KNa2Sc2TiSe6 (space group P-1, triclinic) by r²SCAN => mass density 4.12 g/cm³, decomposition energy (negative if stable) 13 meV atom⁻¹, atomisation energy per atom 4.27 eV atom⁻¹, density of states at the Fermi level 0.10 per eV per atom
AlRuVO5 (space group Cc) by r2SCAN+U => theoretical minimum direct band gap 0.52 eV
Sb2SiS6 (space group C2/c, monoclinic) by r2SCAN+rVV10 => heat of formation -0.42 eV atom⁻¹
ZnSc2S4 (space group P4/mmm, tetragonal) by r²SCAN => mass density 3.47 g/cm³, decomposition energy (negative if stable) 305 meV atom⁻¹, atomisation energy per atom 4.59 eV atom⁻¹
Ag2Th2N2TeSe (space group P4/nmm, tetragonal), (104) face by r²SCAN => surface formation energy 0.73 J m⁻²
BiPd2ZrS6 (space group P21/c) by r2SCAN+rVV10 => heat of formation -0.79 eV atom⁻¹
Re2C (space group P6_3mc, hexagonal) by r²SCAN => mass density 18.42 g/cm³, decomposition energy (negative if stable) 70 meV atom⁻¹, atomisation energy per atom 7.58 eV atom⁻¹, density of states at the Fermi level 0.31 per eV per atom
FePt2 (space group I4/mmm, tetragonal) by r²SCAN => average volume per atom 14.4 Å^3/atom